Calculated properties

According to GAM, MgZnHg2SeTe3 in Pmm2 has a polycrystalline transverse sound velocity of 1.573 km/s and a Debye temperature from elastic wave velocities of 160.8 K.
According to HSE06, a substitutional indium impurity at the germanium site (In_{Ge}) in Ba3GeO5 in P-43m (sublattice concentration 1/4) (remark: doubtful: the run may have ended in a false, metastable or unconverged electronic or spin state) has a calculated widest band gap in the vicinity of the Fermi level of 3.535 eV.
According to r²SCAN, Ta10Nb3 (010) in P-1 (10.8 Å slab) has a work function Φ of 3.87 eV.
At the r2SCAN-L level, a substitutional yttrium impurity at the scandium site (Y_{Sc}) in ScS in P6_3/mmc (sublattice concentration 1/18) (remark: doubtful: it includes the strain energy of another functional's geometry) shows an energy of substitution of 0.06 eV.
At the PBEsol level, a substitutional ruthenium impurity at the platinum site (Ru_{Pt}) (11-fold site) in Pt2Si in P31m (sublattice concentration 1/18) shows an energy of substitution of 0.77 eV.
At the optB88-vdW level, the neutral carbon interstitial (C_{i}) in SrMg2In9 in P4/mmm (24-atom supercell, referenced to the pure elements) (remark: doubtful: it includes the strain energy of another functional's geometry) shows a formation energy of 2.21 eV.
At the r²SCAN level, FePt5 (110) in P4/mmm (7.7 Å slab) shows a work function Φ of 5.37 eV.
At the vdW-DF2 level, Au2PdSn in I-4m2 shows a N(E) within ~0.4 eV of EF of 0.447 states/eV per atom.
At the r2SCAN+rVV10+SOC level, ordered LaIn0.5Ga0.5 in P4/mmm shows a N(E) within ~0.2 eV of EF of 0.504 states/eV per atom and an average electron speed at the Fermi level of 3.897 10⁵ m/s.
According to r²SCAN, a substitutional tin impurity at the niobium site (Sn_{Nb}) in La3NbO7 in C222_1 (sublattice concentration 1/4) has a cell spin magnetic moment of 0.991 Bohr magnetons and a maximum site-projected spin moment of 0.142 Bohr magnetons.
At the HSE06 level, Hf3Ti2W3C4 in P3m1 shows a N(E) within ~0.4 eV of EF of 0.553 states/eV per atom.
At the HSE06 level, a substitutional indium impurity at the zinc site (In_{Zn}) (next to 4 Ta and 8 Zn) in TaCuZn2 in P4mm (sublattice concentration 1/16) shows an energy of substitution of 0.29 eV.
At the r2SCAN+rVV10 level, an ultrathin sheet of SrGe2P2 in R-3m (1 monolayer) shows a CBM depth below vacuum of 3.96 eV.
At the SCAN level, a neutral Ba interstitial in BaMoSbO6 in P312 (27-atom cell, from the pure elements) (remark: doubtful: it includes the strain energy of another functional's geometry) shows a formation energy of 1.71 eV.
At the PBEsol+D3(BJ) level, Sr4SbTe2Cl (100) in I4/mmm (9.8 Å slab) shows a valence band maximum below the vacuum level of 3.22 eV.
According to PBEsol, MgCdZn3Te5 in R3m has a hole effective mass mh* harmonically averaged over directions of 0.247 m0, an arithmetic mean of the Voigt and Reuss shear moduli of 17.90 GPa, a Young's modulus (Voigt–Reuss–Hill average) of 47.38 GPa, an elastic stiffness coefficient c11 of 71.87 GPa and an elastic stiffness coefficient c12 of 31.62 GPa.